First-principles data

Crystal & Space group & Case & Functional & Result \\
\hline
monoclinic Ba2UP2O10 & C2/m, no. 12 & +2.25% (100) biaxial strain, out-of-plane dimension fixed & PBEsol & E_strained − E_unstrained 4.803 meV atom⁻¹; average in-plane normal stress (+ tensile, − compressive) 2.071 GPa \\
cubic RuSi & Fm-3m, no. 225 & - & PET-OMat-S (machine-learned potential) & energy relative to the P4/nmm phase 518.1 meV atom⁻¹ \\